Computed values

compound; symmetry; system; theory; remark; result
gas-phase dissociative electron attachment e⁻ + ScCl2(NMe2) → ScCl2⁻ + NMe2; -; -; ωB97M-V//ωB97X-D3(BJ); not checked against measurements; thermochemical threshold energy at 0 K 2.25 eV
near-interfacial V_O defect containing 2 added H atoms, a-ZrO2 on a-SiO2; -; distance from interface 1 into the amorphous ZrO2: 0.3 Å; HSE06 hybrid DFT; "one site in one model; a lower structure may be missing; the passivant doesn't stay bonded at the defect; a nearby site is lower; a lower state of another sort isn't counted; an unsure charge correction; not checked against measurements"; binding energy (positive if bound) relative to 2 separate atoms of interstitial H 4.0 Å into the amorphous SiO2 (Fermi level at the VBM of amorphous ZrO2) 1.23 eV
ZnGaInO4; P2/m; substitutional Al on the Zn site neighboring substitutional Li on the Zn site, Ga and Zn ordered in rows, charge +1, spin 1/2, about C1 symmetry, nucleus: Al with 5 O at 1.80 to 2.09 Å, part of the defect, 4.14 Å from the atom with the most spin; DD-PBE0 on HSE06 geometries; -; "quadrupole coupling eQVzz/h of ²⁷Al 4.38 MHz; net spin on the atom (in its Voronoi cell) 0.000 electrons"
monoclinic HfO2; -; substitutional In on the Hf site neighboring H at an interstitial site, spin magnetic moments of 1 and 0 μB in charge states -1 and -2, respectively, metastable in charge state -2; HISS; "one charge is never the lowest (negative U); a lower electronic state was found; the pair isn't bound at some charges; such values missed their lab check"; vertical photoionization energy (electron release from charge -2) 0.93 eV
the reaction WOF4* → WF4* + O* on Si-terminated tetragonal WSi2(112) precovered with 18.5 W per nm²; -; 1.24 nm² cell; rev-vdW-DF2; "the barrier may be too high, as the path starts above the reactants' lowest state; the surface itself rearranges; the layer is metastable; further bonds break past the saddle"; "W-O distance in the transition state (breaking bond) 2.83 Å; magnitude of the transition state's imaginary frequency (rigid slab) 74 cm-1; net Bader charge on the adsorbate in the transition state -2.22 e; zero-point correction to the forward barrier -0.02 eV"
P42/nmc-phase ZrO2 whose cation sites are 12.5% Al and whose O sites are 3.12% vacant, the vacancies compensating the dopant; -; ε_xx = ε_yy = +2% referred to the polar phase's (001) plane, this phase's own lowest-energy orientation, one SQS realization, Zr28Al4O62; GGA-PBEsol; "not checked against measurements; the tetragonal cell is distorted, and is tetragonal only on average"; mean optical permittivity 5.08
reaction Ti(CH3)2Cp2* → Ti(CH3)Cp2* + CH3* on Si-terminated C54-TiSi2(111) precovered with 8.8 Cl per nm²; -; surface cell area 1.82 nm²; harmonic transition-state theory on r²SCAN+rVV10//rev-vdW-DF2; "the same calculation in rev-vdW-DF2 missed its lab check on clean surfaces' barriers; the surface itself rearranges; the layer rearranges into a lower form than its reference; the barrier may be far too high, as the path may not begin at the reactant's lowest pose; counts from the reactant's rearranged layer; the top may be too high, as its layer is in a higher form than the reactant's; may include a further rebuilding of the surface; no saddle, and the path may rise further; may be too fast, as any rise to the separated fragments isn't counted"; "log10 of the forward rate constant in s⁻¹ (200 °C) 4.3; log10 of the forward rate constant in s⁻¹ (300 °C) 5.8; log10 of the forward rate constant in s⁻¹ (400 °C) 6.9"
bilayer ZnBr2 on SnS2 (CdI2-type, parallel, AbC BcA); -; stacking order: bottom → top, anions: uppercase, in-plane lattices: strained to match; rev-vdW-DF2; not checked against measurements; "valence band maximum relative to the vacuum above -6.892 eV; conduction band minimum relative to the vacuum above -5.423 eV"
polar orthorhombic (Pca21) Hf0.5Zr0.5O2 with Ba on 3.12% of the cation sites and compensating vacancies on 1.56% of the O sites; -; (111) film at -1% biaxial strain, one quasi-random Zr16Hf15BaO63 cell, uniform polarization reversal with oxygen crossing the cation planes, through Pbcm; GGA-PBEsol; not checked against measurements; "switching barrier 138.1 meV per formula unit; energy of the reversed state relative to the start, with the dopants left in place -1.5 meV per formula unit; spontaneous polarization (half the charge switched along c) 62.9 μC/cm²"
polar orthorhombic (Pca21) ZrO2 with Y on 9.38% of the cation sites and V on 9.38% of the cation sites; -; stress-free, one quasi-random Zr26Y3V3O64 cell; r²SCAN+rVV10; the polar phase is strongly distorted; mean polar displacement of the anions from their fluorite sites 0.192 Å
B_1 on Nb(110); -; -; RPBE; "not checked against measurements; the adatom is metastable, as it's lower once it enters or rearranges the surface"; adsorption energy from the free atom (negative if bound) -5.728 eV
IrH(PF3)4* dissociation to Ir(PF3)4* + H* on NH/Ir(111) with 5.6 NH species/nm²; -; surface cell area 1.61 nm²; RPBE//rev-vdW-DF2; "the layer has a lower arrangement that the search missed; the search may have missed a lower arrangement of the layer"; energy of the transition state relative to the gas-phase reactant 1.16 eV
gallium zinc oxide (amorphous, 5 Ga per 1 Zn); -; "O atom (bonded to 1 Ga and 2 Zn; 3.11 Å from the defect) at interstitial H (charge -1; as a hydroxyl; nearest metals Ga at 2.3 Å, Ga at 2.4 Å, Ga at 2.6 Å, Ga at 2.7 Å and Zn at 3.1 Å)"; HSE06 on r²SCAN geometries; "such values missed their lab check; a learned potential made the glass; metals trap two of the electrons"; quadrupole coupling C_Q of ¹⁷O 5.19 MHz
C; Fd-3m; Mo on C's site, in its lowest form at each charge; r2SCAN meta-GGA; -; isotropic principal value of the elastic dipole (positive if it expands the crystal) (charge 0) 40.8 eV
a shorted capacitor of wurtzite Al0.67Sc0.33N (0001) on W(110) and under Al(111); -; 8 cation planes thick, ordered alloy with zigzag chains of the rarer cation, bcc W and fcc Al strained to fit the film, abrupt single-domain model, polarized away from the top interface, planes counted from the interface that the polarization points away from; r²SCAN+rVV10; "not checked against measurements; an electrode reconstructed"; "out-of-plane polar cation-anion offset in cation plane 1 0.50 Å; out-of-plane polar cation-anion offset in cation plane 2 0.53 Å; out-of-plane polar cation-anion offset in cation plane 3 0.53 Å; out-of-plane polar cation-anion offset in cation plane 4 0.52 Å; out-of-plane polar cation-anion offset in cation plane 5 0.52 Å; out-of-plane polar cation-anion offset in cation plane 6 0.52 Å"
α-cristobalite SiO2(101) surface with 2.4 OSi(CH3)3 and 2.4 OH groups per nm²; -; "surface C atom (bonded to 3 H, and to C of the adsorbate; 1.0 Å below the adsorbate-free surface's top heavy atom) beside reacted CH2 (turned into C2H5 (with CH3 from the slab, on Si)), coverage 0.61 × 10¹⁴ cm⁻²"; r²SCAN ΔSCF on r²SCAN+rVV10 geometries; "its lab check passed, but had no case like this; one of several forms of this termination; other products may be lower"; core-level C 1s binding energy (from the vacuum level of the adsorbate-free surface, calibrated to one measured line) 289.41 eV